Calculated properties

shandite-type Ni3Pb2Se2 (space group No. 166), +1.5% biaxial strain in the (10-10) plane / MACE-MPA-0 (machine-learned potential) / energy relative to the unstrained cell 1.918 meV/atom / mean in-plane stress, positive in tension 1.043 GPa